First-principles data

## SrCa<sub>3</sub>S<sub>4</sub> (C2/m, #12)
HSEsol results
formation energy: -2.36 eV/atom

## NaVB2O6 (C2/c)
a learned potential, on a structure that the potential relaxed and DFT didn't results
equilibrium volume V<sub>0</sub> from ML force field relaxation only (no DFT relaxation): 10.77 Å3/atom
MLFF formation energy E<sub>form</sub> of the MLFF-optimised structure without DFT re-optimisation: -2.519 eV/atom
MLP-predicted formation energy with respect to competing phases for a structure relaxed by the MLP only, without DFT: 46 meV per atom

## sodium magnesium trifluoride (Im-3, #204)
r²SCAN results
mass per unit volume: 3.06 g/cm3
energy relative to competing phases: 13 meV per atom
E<sub>coh</sub>: 4.58 eV/atom
lab value: NaMgF3 (orthorhombic perovskite, Pnma): density = 3.058 g/cm³ (298 K)

## KAuI2 (I-42m)
r2SCAN+rVV10 results
net magnetization: 0.00 μB per atom

## PbLaSbO<sub>6</sub> (P6<sub>3</sub>22, #182)
DD-r2SCANH with spin-orbit coupling results
calculated electronic band gap: 4.65 eV

## Mn<sub>2</sub>Co<sub>4</sub>GaP (R-3m, #166)
r²SCAN results
mean atomic volume: 11.1 Å3/atom

## double perovskite strontium copper tellurate, bands: r2scan, kelvin: 600
r2SCAN+DMFT on the frontier bands at 600 K, paramagnetic results
E<sub>g</sub> from paramagnetic frontier-band DMFT: 2.2 eV
long-lived local moment along one axis from paramagnetic DMFT on the frontier bands: 1 μB

## Na<sub>3</sub>Pb<sub>3</sub>Bi<sub>2</sub> (I4<sub>1</sub>22, #98), spin-unpolarized
r²SCAN results
formation energy: -0.25 eV/atom